DFT results

We ran LDA on a (100) film of YbCuSb2 (about 13 Å thick, with Lu for the outermost Yb) (remark: 4f levels left out) and found that its calculated E_gap is 0.00 eV. When Sc5ZrP6 in C2/m is calculated with PBEsol, the calculated E_gap is 0.00 eV.